PBEsol gives tetragonal TaTi₂N₃ in I4/mmm, #139 an elastic modulus C33 of 693.8 GPa, an elastic modulus C44 of 140.4 GPa, a Poisson's ratio (Voigt–Reuss–Hill average) of 0.255, a longitudinal acoustic velocity (polycrystalline average) of 7.908 km s⁻¹, a polycrystalline transverse sound velocity of 4.533 km s⁻¹ and a Debye temperature (elastic) of 701.5 K.